Calculated properties

crystal; space group; case; functional; remark; result
a-In-Zn-O (cation ratio In:Zn = 1:5); -; "Zn atom (bonded to 4 O; 3.70 Å from the defect) at an O vacancy (charge +2; the missing O was bonded to 2 In and 2 Zn; nearest metals Zn at 2.0 Å, In at 2.4 Å, Zn at 2.6 Å, In at 2.9 Å and Zn at 3.3 Å)"; HSE06 on r2SCAN geometries; "such values missed their lab check; a learned potential made the glass"; C_Q(⁶⁷Zn) -12.6 MHz
fluorinated (110) surface of rutile GeO₂ bearing 5.6 terminal and 5.6 bridging F atoms per nm², following uptake of 7.5 HF molecules per nm²; -; reaction HF(g) → HF(surface, split or whole), A = 1.07 nm² per surface cell; rev-vdW-DF2//r2SCAN+rVV10; "not checked against measurements; a rebuilt layer, which a real surface needn't reach; sensitive to the slab's thickness"; "mean reaction energy between zero coverage and this coverage -0.61 eV; mean ΔE_rxn from 5.6 nm⁻² up to this coverage -0.78 eV"
TiN; Fm3̄m, No. 225; cleavage through a sheet of Hf on Ti sites in the (100) plane, 2.79 Hf/nm² (1 per 4 in-plane primitive cells), charge-neutral cell, cleaved between planes 2.12 Å apart, Ti and N in the outermost layer of both faces; r2SCAN; -; "energy per unit area to pull the two half-crystals rigidly apart by 2.2 Å 3.145 J m-2; energy per unit area to pull the two halves far apart without relaxation 3.454 J m-2"
bond cleavage in HCOOH* to yield CHOH* and O* on Ru(0001) with an acetylacetonate adlayer of 2.5 ligands nm⁻²; -; 1.59 nm² cell, acac: acetylacetonate; RPBE//rev-vdW-DF2; any barrier to entering the layer is left out; apparent activation barrier, referenced to the gas-phase reactant 1.00 eV
InGaZnO₄; P2/m, No. 10; Sn–W defect pair (Sn(In)–W(In)), ordered cation arrangement, In site with 6 O at 2.19 Å average plus In site with 6 O at 2.19 Å average, magnetization 1 μB in charge state +3, 2 μB in charge state +2, metastable geometry in charge state +2; DD-r2SCAN; the pair isn't bound at some charges; "mass-weighted atomic displacement between the relaxed +3 and +2 charge states 2.02 amu^½ Å; largest atom displacement on changing charge state, +3/+2 0.14 Å"
amorphous InGaZnO_x (In/Ga/Zn molar ratio 1/1/2); -; "Ga atom (bonded to 4 O; 3.51 Å from the defect) at an O vacancy (charge 0; the missing O was bonded to 2 Ga and 1 Zn; nearest metals Zn at 1.5 Å, Ga at 1.8 Å, Ga at 2.1 Å, Zn at 3.1 Å and Zn at 3.3 Å)"; HSE06 on r2SCAN geometries; "such values missed their lab check; a learned potential made the glass; includes a lasting rearrangement of the glass"; ⁷¹Ga QCC (C_Q) -22.5 MHz
gas-phase abstraction reaction of Br atoms with SiH₃N(CH₃)₂ to give SiH₃N(CH₂)(CH₃) and HBr; -; -; ωB97M-V//ωB97X-D3(BJ); -; "298 K reaction enthalpy 23.1 kJ/mol; reaction Gibbs free energy (T = 100 °C, p = 1 bar) 9.8 kJ/mol; reaction Gibbs free energy (T = 200 °C, p = 1 bar) 6.0 kJ/mol; reaction Gibbs free energy (T = 300 °C, p = 1 bar) 1.9 kJ/mol; reaction Gibbs free energy (T = 400 °C, p = 1 bar) -2.2 kJ/mol"
MoO₂Br₂* dissociation to MoO₂Br* + Br* on Al/Mo(110) with 14.3 Al atoms/nm²; -; lateral cell area: 1.12 nm²; harmonic transition-state theory on RPBE//rev-vdW-DF2; may be too fast, as any rise to the separated fragments isn't counted; log10 of the reactive sticking coefficient at 300 °C 0.0
a-In-Ga-O (cation ratio In:Ga = 1:5); -; "O atom (neighbours Ga at 1.91 Å (which has 5 O), In at 2.12 Å (6 O), In at 2.13 Å (5 O); 2.78 Å from the defect) at an O vacancy (charge 0; the missing O was bonded to 1 In and 2 Ga; nearest metals In at 1.5 Å, Ga at 1.8 Å, Ga at 2.5 Å, Ga at 3.4 Å and Ga at 3.7 Å), 1 eV broadening, energies calibrated against the measured ZnO peak"; r2SCAN with half a core hole; "not checked against measurements; a learned potential made the glass"; "O K-edge σ_abs at peak 1 of 4 1.18 Mb; σ_abs at O K-edge peak 2 of 4 0.91 Mb; σ_peak (O K-edge XAS, peak 3 of 4) 0.77 Mb; O K-edge NEXAFS peak height (absolute cross section, 4th of 4 peaks) 0.70 Mb"
α-quartz SiO₂; -; As–Mg defect pair (As(Si)–Mg(Si)), lowest-energy structure taken separately for each charge; HSEsol; not checked against measurements; "relaxation volume at charge -1, Fermi level at the top of the valence band 12.5 Å³; relaxation volume at charge -1, Fermi level at the bottom of the conduction band -4.1 Å³; gradient of formation energy against tensile biaxial strain, (001) plane, charge -1, p-type limit (EF at VBM) -58 meV/%; strain derivative of the defect formation energy for uniaxial stress along [100] (tensile strain positive), charge state -1, EF at the VBM, minimum over defect orientations -50 meV/%; max ∂E_form/∂ε for [100] uniaxial stress, tension positive, maximum taken over orientations, charge state q = -1, εF = VBM 15 meV/%"
reactant complex of the gas-phase abstraction Rh(EtCp)(CO)2 + OH → Rh(cyclo[C(CH2CH2)CHCHCHCH])(CO)2 + H2O; -; S = 1/2; r2SCAN-D4//ωB97X-D3(BJ); not checked against measurements; H(298 K) − ΣH(free reactants, 298 K) -80.3 kJ/mol
additional Cl atom in a-Ti₄₂C₁₇N₄₁; -; averaged over cells, excluding ZPE; r2SCAN; "not checked against measurements; a site's energy may be too low, if the glass itself settled; a most stable site has a host atom moved to another place, and a lower one may have been missed; a learned potential made the glass"; energy of solution per solute atom at the most favorable site with respect to gas-phase Cl₂ -1.71 eV
clean Si-Co-Si trilayer-terminated CoSi₂(111); -; "surface Si atom (bonded to 3 Co and 2 Si, and to Br and Ti of the adsorbate; 0.1 Å below the adsorbate-free surface's top heavy atom; one of 2 alike) beside intact adsorbed TiBr4, surface coverage 0.91 nm⁻²"; r2SCAN ΔSCF on r2SCAN+rVV10 geometries; "its lab check passed, but had no case like this; partly dissociated, with a bond stretched by over 18%; at best metastable, as a reacted form is lower"; "EB(Si 2p3/2) (EF = 0, calibrated to one experimental line) 99.30 eV; EB(Si 2p3/2) − EB(substrate Si 2p3/2) -0.09 eV; initial-state contribution to the Si 2p3/2 core-level shift relative to the substrate peak 0.05 eV; final-state relaxation term in BE(Si 2p3/2) − BE(substrate Si 2p3/2) -0.14 eV"
amorphous InGaZnO_x (In/Ga/Zn molar ratio 3/1/1); -; "In atom (with a share of the trapped electrons; neighbours O at 2.10, 2.13, 2.21 and 2.22 Å; nearest metal Zn at 3.00 Å; 1.62 Å from the defect) at an O vacancy (charge 0; the missing O was bonded to 2 In and 2 Zn; nearest metals In at 1.6 Å, In at 1.8 Å, Zn at 2.3 Å, Zn at 2.5 Å and Zn at 3.2 Å)"; HSE06 ΔSCF on r2SCAN geometries; "not checked against measurements; a learned potential made the glass; includes a lasting rearrangement of the glass"; ΔEB(In 3d) with respect to the pristine-film In average -0.45 eV
clean Cu(111); -; "surface Cu atom (bonded to H and 9 Cu; level with the adsorbate-free surface's top heavy atom; one of 2 alike) beside the adsorbed product of the step AlHMe2 → AlMe2* + H*, surface coverage 1.14 nm⁻²"; r2SCAN+rVV10; the product may have lower forms; "Cu-H bond distance 1.76 Å; shortest Cu–Cu bond 2.51 Å; maximum Cu–Cu bond length 2.56 Å"
zeta-Nb₂O₅; -; Ir substitutional on Nb (Ir(Nb)); DD-RSH-CAM; "spin-orbit coupling matters here, and is left out; less sure for a partly filled d or f shell; a charge may not be stable"; "ε(+2/+3) − Ev 1.45 eV; Ec − ε(+2/+3) 3.37 eV; ε(+1/+2) − Ev 1.54 eV; Ec − ε(+1/+2) 3.28 eV; ε(−1/0) − Ev 2.78 eV; Ec − ε(−1/0) 2.03 eV"
gas-phase protolysis Ta((CH3)3CN)(N(CH3)2)3 + HI → Ta((CH3)3CN)(N(CH3)2)2I + HN(CH3)2; -; -; ωB97M-V//ωB97X-D3(BJ); this method missed its lab check on transition metals' reaction enthalpies; "298 K reaction enthalpy -85.7 kJ/mol; reaction Gibbs free energy (T = 100 °C, p = 1 bar) -96.0 kJ/mol; reaction Gibbs free energy (T = 200 °C, p = 1 bar) -98.6 kJ/mol; reaction Gibbs free energy (T = 300 °C, p = 1 bar) -101.1 kJ/mol; reaction Gibbs free energy (T = 400 °C, p = 1 bar) -103.3 kJ/mol"
tetragonal (P42/nmc) Hf0.5Zr0.5O2 with Ti on 12.5% of the cation sites; -; clamped to the polar phase's (001) plane at -2% biaxial strain, in its own lowest orientation, one quasi-random Hf14Zr14Ti4O64 cell; r2SCAN; "not checked against measurements; the tetragonal cell is distorted, and is tetragonal only on average"; "shortest axis of the pseudocubic unit cell 4.909 Å; median of the three pseudocubic lattice parameters 5.161 Å; longest cell edge in the pseudocubic setting 5.305 Å"
transition state of the gas-phase abstraction Ru(CH2CHCH2)2(cod) + OH → Ru(cyclo[CH2CH2CHCHCH2CHCHCH])(CH2CHCH2)2 + H2O; -; "doublet path; cod: 1,5-cyclooctadiene"; ωB97X-D3(BJ); -; "breaking C–H bond length 1.14 Å; breaking-bond C-H MBO 0.83; r_O–H (forming bond) 1.63 Å; Mayer bond order (MBO) of the O–H bond being formed 0.17"
decomposition of SiH₃Cl* to SiH₂Cl* + H* over silicon-terminated NiSi₂(111) with preadsorbed chlorine (9.5 atoms/nm²); -; lateral cell area: 1.15 nm²; RPBE//rev-vdW-DF2; "the surface itself rearranges; the layer rearranges into a higher form than its reference, and a lower one may exist; it binds differently on the clean surface"; change in apparent activation energy relative to the clean surface, both measured from the gas phase 2.10 eV
gas-phase dissociative electron attachment e⁻ + VCl3(SMe) → VCl2(SMe) + Cl⁻; -; -; CCSD(T)//ωB97X-D3(BJ); "not checked against measurements; some of this molecule's thresholds have a large triples correction"; thermochemical reaction threshold ΔE(0 K) 0.06 eV
Tl-substituted Si₃Ge (P-4m2, 4.17% of the Si sublattice, dopant concentration 1.5×10²¹ cm⁻³); -; ordered (non-random) alloy, ordered array of neutral dopants, site adjacent to 2 Si and 2 Ge atoms, undoped-host r2SCAN cell, site point group C2v, SOC off; LAK on r2SCAN geometries; "the same calculation in HSE06 missed its lab check; another form is close in energy, and other methods may prefer it"; "conductivity effective mass of the undoped host with the same number of holes in the rigid-band model 0.389 m0; unscreened Drude plasma frequency of the pure host with equivalent rigid-band hole doping 2.31 eV"
Rh; Fm3̄m, No. 225; cleavage through a sheet of Hf on Rh sites in the (111) plane, Hf areal density 4.0 nm⁻², i.e. 1 per 4 in-plane primitive cells, uncharged cell, interlayer spacing 2.19 Å at the cut; r2SCAN; r2SCAN probably overstates the clean faces' magnetism; "energy per unit area to pull the two half-crystals rigidly apart by 2.2 Å 4.335 J m-2; energy per unit area to pull the two halves far apart without relaxation 4.706 J m-2"
bare Pt(111); -; ordered monolayer of the phosphonic acid C8H19O3P (R-PO(OH)2 → RPO3* + H2, R = octyl), 4.28 molecules per nm², 2 per cell; rev-vdW-DF2; -; "no. of gauche bonds in tails 0 per cell; average number of bonds to the surface 3 per molecule; mean bonding distance between oxygen in the molecule and platinum in the surface 2.07 Å"